Calculated properties

Compound & Symmetry & System & Theory & Remark & Result \\
\hline
non-crystalline InGaZnO$_{4}$ with 6.9 surface OH groups per square nanometer & - & reaction O-[C3H9Si]* + HfCl4 → O-HfCl3* + [C3H9Si]Cl at a full inhibitor layer of (dimethylamino)trimethylsilane (bound by SiMe3(NMe2) + H* → SiC3H9* + C2H7N; 3.4 per nm²), less one molecule per cell,, surface cell area 1.16 nm², p = 10 Pa & transition-state theory on r2SCAN+rVV10 & not checked against measurements; one patch of a glass that a learned potential made; the slab has a lower form; with estimated vibrations & log10 of the pre-exponential factor for the reaction from the adsorbed state in s⁻¹ at 250 °C 11.8; common logarithm of the forward reaction rate coefficient (per second, from the adsorbed state) at 250 °C 1.6 \\
3-layer stack of H-MoTe2 in AbA BcB CaC stacking & - & stacking read from the bottom up, capitals denote anions, electrostatically doped in a symmetric double-gate geometry, carrier temperature 300 K, ions clamped & r2SCAN+rVV10 & not checked against measurements; rough if the carriers fill a light pocket & Fermi level relative to the valence band maximum at a hole density of 3×10¹³ cm⁻² -2 meV; Fermi level relative to the valence band maximum at a hole density of 1×10¹³ cm⁻² 27 meV; Fermi level relative to the valence band maximum at a hole density of 0.3×10¹³ cm⁻² 61 meV; E$_{F}$ relative to the CBM (n$_{s}$ = 0.3×10¹³ cm⁻²) -75 meV; E$_{F}$ relative to the CBM (n$_{s}$ = 1×10¹³ cm⁻²) -46 meV; E$_{F}$ relative to the CBM (n$_{s}$ = 3×10¹³ cm⁻²) -15 meV \\
a-InGaZnO (In:Ga:Zn = 5:1:3) & - & O atom (bonded to 1 In, 1 Ga and 2 Zn; 3.79 Å from the defect) at interstitial H (charge -1; as a hydroxyl; nearest metals Ga at 2.4 Å, In at 2.4 Å, In at 2.7 Å, Ga at 2.9 Å and In at 2.9 Å) & r²SCAN & such values missed their lab check; a learned potential made the glass; the structure isn't a minimum in HSE06; metals trap two of the electrons, and in HSE06 such forms are almost never as stable as charge +1; includes a lasting rearrangement of the glass & NQCC C_Q for ¹⁷O 2.57 MHz; EFG asymmetry parameter η 0.69 \\
Ca$_{2}$In & Pnma, orthorhombic & r²SCAN geometry, b < a < c setting & GGA-PBEsol & - & areal ballistic conductance for transport normal to the (111) plane 0.221 ×10¹⁵ S/m² \\
Ru (0001), bare & - & iodoethane adsorbed, supercell area of 1.01 nm² & RPBE//r2SCAN+rVV10 & not checked against measurements & ΔE$_{ads}$ for the molecularly adsorbed state (negative = stable) -0.40 eV \\
exchange reaction CuCl(g) + SiH$_{2}$Cl$_{2}$(g) → CuH(g) + SiHCl$_{3}$(g) & - & - & transition-state theory with Eckart tunneling on PBE0-D3(BJ)//ωB97X-D3(BJ) & not checked against measurements & log10(k$_{∞}$/cm³ molecule⁻¹ s⁻¹) at 100 °C -15.7; log10(k$_{∞}$/cm³ molecule⁻¹ s⁻¹) at 200 °C -15.2; log10(k$_{∞}$/cm³ molecule⁻¹ s⁻¹) at 300 °C -14.8; log10(k$_{∞}$/cm³ molecule⁻¹ s⁻¹) at 400 °C -14.5 \\
TiN(111)/orthorhombic Hf$_{0.5}$Zr$_{0.5}$O$_{2}$/TiN(111) stack with 5.6 additional O atoms per nm² & - & O atom (bonded to 2 Zr at 2.03 to 2.09 Å and 1 Hf at 2.05 Å; 3.8 Å into the orthorhombic Hf0.5Zr0.5O2 from the electrode's outer plane that the polarization points away from) in a stack & PBEsol ΔSCF on r2SCAN geometries & atoms' shifts narrowly missed their lab check; one small model of the interface; the oxide has a head-to-head domain wall; the oxide's binding energies are probably too high & oxygen 1s photoelectron binding energy E$_{b}$ below the Fermi level, calibrated to one experimental reference line 531.28 eV \\
free-standing 2H-phase WS$_{2}$ monolayer with one S atom replaced by NH$_{2}$ & - & - & HSE & such sites, shapes and spins missed their lab check & overall spin moment when the charge is +1 0.0 μ_B; overall spin moment when the charge is 0 1 μ_B; overall spin moment when the charge is -1 0.0 μ_B \\